Relaxed structures from a DFT study of Sc at the Σ13 (510)[001] symmetric tilt grain boundary in bcc Mo

They can include metastable forms and reference structures, such as a clean host or a free molecule. Learned potentials proposed many of the starting structures, and made any amorphous part.

A slab (Mo125Sc), relaxed in r2SCAN with the first 18 atoms held:
126
Lattice="4.7262 8.0329 0 -4.7262 8.0329 0 0 0 38.15" pbc="T T F"
Mo -0.001 0.581 16.855
Mo -1.576 8.614 16.855
Mo 1.574 8.614 16.855
Mo -0.001 3.778 17.191
Mo -1.576 11.811 17.191
Mo 1.574 11.811 17.191
Mo -3.152 6.834 18.464
Mo -0.001 6.834 18.464
Mo 3.15 6.834 18.464
Mo -3.152 9.975 18.459
Mo -0.001 9.975 18.459
Mo 3.15 9.975 18.459
Mo -0.001 3.777 19.731
Mo -1.576 11.81 19.731
Mo 1.574 11.81 19.731
Mo -0.001 0.579 20.065
Mo -1.576 8.612 20.065
Mo 1.574 8.612 20.065
Mo -1.576 4.218 6.505
Mo 1.574 4.219 6.505
Mo -0.001 12.251 6.505
Mo -1.575 7.397 7.108
Mo 1.575 7.392 7.107
Mo -0.002 15.429 7.108
Mo -0.001 2.527 7.527
Mo -1.576 10.559 7.527
Mo 1.574 10.56 7.527
Mo -3.152 5.578 8.118
Mo -0.001 5.578 8.118
Mo 3.15 5.578 8.119
Mo -3.152 8.632 8.734
Mo -0.001 8.633 8.734
Mo 3.15 8.633 8.734
Mo -1.577 3.69 9.407
Mo 1.574 3.69 9.407
Mo -0.001 11.723 9.407
Mo -1.576 6.794 10.054
Mo 1.574 6.794 10.054
Mo -0.001 14.827 10.054
Mo -0.001 1.839 10.616
Mo -1.576 9.872 10.616
Mo 1.574 9.872 10.616
Mo -0.001 4.946 11.226
Mo -1.576 12.979 11.226
Mo 1.574 12.979 11.225
Mo -3.152 8.028 11.87
Mo -0.001 8.028 11.87
Mo 3.15 8.028 11.87
Mo -1.576 3.087 12.464
Mo 1.574 3.087 12.464
Mo -0.001 11.12 12.464
Mo -1.576 6.18 13.14
Mo 1.574 6.18 13.14
Mo -0.001 14.213 13.14
Mo -0.001 1.227 13.719
Mo -1.576 9.26 13.719
Mo 1.574 9.26 13.719
Mo -0.001 4.349 14.279
Mo -1.576 12.382 14.279
Mo 1.574 12.382 14.279
Mo -3.152 7.412 15.007
Mo -0.001 7.412 15.007
Mo 3.15 7.412 15.007
Mo -3.152 10.495 15.479
Mo -0.001 10.495 15.478
Mo 3.15 10.495 15.479
Mo -1.576 5.632 16.269
Mo 1.575 5.632 16.269
Mo -0.001 13.665 16.269
Mo -1.576 5.63 20.657
Mo 1.575 5.63 20.657
Mo -0.001 13.663 20.657
Mo -3.152 10.497 21.433
Mo -0.002 10.499 21.44
Mo 3.15 10.499 21.439
Mo -3.152 7.413 21.915
Mo -0.001 7.411 21.908
Mo 3.15 7.411 21.908
Mo -0.001 4.351 22.642
Mo -1.576 12.383 22.643
Mo 1.574 12.384 22.634
Mo 0 1.228 23.198
Mo -1.578 9.261 23.198
Mo 1.574 9.26 23.197
Mo -1.577 6.184 23.793
Mo 1.574 6.186 23.796
Mo 0 14.217 23.793
Mo -1.575 3.096 24.47
Mo 1.574 3.096 24.456
Mo -0.003 11.129 24.47
Mo -0.002 8.03 25.033
Mo 3.151 8.03 25.033
Mo -3.152 8.039 25.056
Mo -0.002 4.949 25.684
Mo -1.575 12.982 25.684
Mo 1.574 12.988 25.67
Mo 0.002 1.852 26.296
Mo -1.579 9.885 26.296
Mo 1.574 9.891 26.298
Mo -1.58 6.798 26.904
Mo 1.574 6.808 26.91
Mo 0.003 14.831 26.904
Mo -1.577 3.698 27.549
Mo 1.574 3.698 27.533
Mo -0.001 11.731 27.549
Mo -0.006 8.652 28.106
Mo 3.155 8.652 28.106
Mo -3.152 8.659 28.187
Mo -3.152 5.541 28.735
Mo -0.006 5.57 28.739
Mo 3.155 5.569 28.74
Mo -0.013 2.479 29.413
Mo -1.565 10.512 29.413
Mo 1.575 10.485 29.436
Mo -1.566 7.416 30.017
Mo 1.574 7.429 30.035
Mo -0.012 15.448 30.017
Mo -1.563 4.374 30.624
Mo 1.575 4.386 30.59
Mo -0.014 12.407 30.625
Mo -0.058 9.249 31.03
Mo 3.206 9.252 31.03
Sc -3.153 9.361 31.541
Mo -3.151 6.077 31.619
Mo 0.012 6.084 31.639
Mo 3.138 6.083 31.64

A slab (Mo125Sc), relaxed in r2SCAN with the first 18 atoms held:
126
Lattice="4.7262 8.0329 0 -4.7262 8.0329 0 0 0 38.15" pbc="T T F"
Mo -0.001 0.581 16.855
Mo -1.576 8.614 16.855
Mo 1.574 8.614 16.855
Mo -0.001 3.778 17.191
Mo -1.576 11.811 17.191
Mo 1.574 11.811 17.191
Mo -3.152 6.834 18.464
Mo -0.001 6.834 18.464
Mo 3.15 6.834 18.464
Mo -3.152 9.975 18.459
Mo -0.001 9.975 18.459
Mo 3.15 9.975 18.459
Mo -0.001 3.777 19.731
Mo -1.576 11.81 19.731
Mo 1.574 11.81 19.731
Mo -0.001 0.579 20.065
Mo -1.576 8.612 20.065
Mo 1.574 8.612 20.065
Mo -1.576 4.217 6.505
Mo 1.574 4.218 6.505
Mo -0.001 12.25 6.505
Mo -1.576 7.395 7.108
Mo 1.574 7.393 7.108
Mo -0.002 15.428 7.108
Mo -0.001 2.526 7.527
Mo -1.576 10.559 7.527
Mo 1.574 10.559 7.527
Mo -3.152 5.577 8.118
Mo -0.001 5.577 8.118
Mo 3.15 5.577 8.118
Mo -3.152 8.632 8.733
Mo -0.001 8.632 8.733
Mo 3.15 8.632 8.733
Mo -1.577 3.689 9.407
Mo 1.574 3.689 9.407
Mo -0.001 11.722 9.407
Mo -1.577 6.793 10.054
Mo 1.574 6.793 10.054
Mo -0.001 14.826 10.054
Mo -0.001 1.839 10.616
Mo -1.576 9.871 10.616
Mo 1.574 9.871 10.616
Mo -0.001 4.946 11.226
Mo -1.576 12.979 11.226
Mo 1.574 12.979 11.225
Mo -3.152 8.027 11.87
Mo -0.001 8.027 11.87
Mo 3.15 8.027 11.87
Mo -1.576 3.086 12.464
Mo 1.574 3.086 12.464
Mo -0.001 11.12 12.464
Mo -1.576 6.179 13.14
Mo 1.574 6.179 13.14
Mo -0.001 14.212 13.14
Mo -0.001 1.226 13.719
Mo -1.577 9.26 13.719
Mo 1.574 9.26 13.719
Mo -0.001 4.348 14.279
Mo -1.577 12.382 14.279
Mo 1.575 12.382 14.279
Mo -3.152 7.411 15.007
Mo -0.001 7.411 15.007
Mo 3.15 7.411 15.007
Mo -3.152 10.495 15.479
Mo -0.001 10.495 15.479
Mo 3.15 10.495 15.479
Mo -1.576 5.631 16.269
Mo 1.574 5.631 16.269
Mo -0.001 13.665 16.268
Mo -1.576 5.629 20.658
Mo 1.574 5.629 20.658
Mo -0.001 13.664 20.655
Mo -3.153 10.498 21.438
Mo -0.001 10.498 21.439
Mo 3.151 10.498 21.438
Mo -3.152 7.413 21.914
Mo -0.001 7.411 21.907
Mo 3.15 7.413 21.914
Mo -0.001 4.351 22.644
Mo -1.576 12.382 22.639
Mo 1.575 12.382 22.639
Mo -0.001 1.228 23.192
Mo -1.577 9.261 23.201
Mo 1.575 9.261 23.201
Mo -1.576 6.185 23.797
Mo 1.574 6.185 23.797
Mo -0.001 14.217 23.795
Mo -1.576 3.097 24.461
Mo 1.574 3.097 24.461
Mo -0.001 11.131 24.465
Mo -3.15 8.03 25.044
Mo -0.001 8.029 25.03
Mo 3.149 8.03 25.044
Mo -0.001 4.955 25.694
Mo -1.577 12.982 25.679
Mo 1.576 12.982 25.679
Mo -0.001 1.863 26.293
Mo -1.575 9.89 26.304
Mo 1.574 9.89 26.304
Mo -1.569 6.797 26.913
Mo 1.568 6.797 26.913
Mo -0.001 14.836 26.914
Mo -1.575 3.709 27.532
Mo 1.574 3.709 27.532
Mo -0.001 11.738 27.543
Mo -0.001 8.642 28.097
Mo -3.151 8.651 28.119
Mo 3.149 8.651 28.119
Mo -3.149 5.555 28.737
Mo 3.148 5.555 28.737
Mo 0 5.559 28.819
Mo -0.001 2.463 29.431
Mo -1.576 10.511 29.422
Mo 1.574 10.51 29.422
Mo -1.582 7.444 30.016
Mo 1.582 7.445 30.016
Mo -0.001 15.473 30.037
Mo -1.612 4.348 30.587
Mo 1.611 4.348 30.587
Mo 0 12.42 30.619
Mo -0.001 9.255 31.03
Mo -3.18 9.261 31.054
Mo 3.18 9.265 31.053
Mo -3.129 6.074 31.628
Mo 3.128 6.074 31.628
Sc -0.001 6.161 32.069
